RPBE//rev-vdW-DF2 gives the elementary step Al(CH3)2Cl* + Ti(CH3)Cl3* → Al(CH3)2Cl2* + Ti(CH3)Cl2* on Al-terminated Al3Ti(110) (remark: this method puts whole depositions too far uphill; an adsorbate has partly split) a reaction energy with each species adsorbed separately of -0.14 eV. r²SCAN+rVV10//rev-vdW-DF2 predicts that the surface reaction MoBr4* + SiI3* → MoBr3* + SiBrI3* on the mixed Mo/Si-terminated (110) surface of tetragonal MoSi2 (remark: this method puts whole depositions too far uphill) has a reaction energy with each species adsorbed separately of 1.24 eV. RPBE//rev-vdW-DF2 predicts that the dissociation of adsorbed AlH3Cl into adsorbed AlH2Cl and H on the Al/Ru-terminated RuAl(110) surface (remark: this method puts whole depositions too far uphill) has a reaction energy with each species adsorbed separately of -1.09 eV. rev-vdW-DF2 gives the dissociation step *Hf(NH2)F2 → *HfF2 + *NH2 on the (100) facet of HfN terminated by both Hf and N (remark: this method puts whole depositions too far uphill) a reaction energy with each species adsorbed separately of 0.56 eV.